Computed values

monolayer WS2 under 1.5% of biaxial tension by HSE06+D3(BJ)//r2SCAN+rVV10 (remark: a thin slab's edges, which may be those of its other face) => valence band maximum relative to the vacuum level -6.06 eV, conduction band minimum relative to the vacuum level -4.08 eV